Simulation summary

Ag3Y in I4/mmm; Meep, on r²SCAN; WGP extinction ratio at λ = 365 nm: 17.2 dB; optical transmittance of the wire grid at a wavelength of 365 nm: 63 %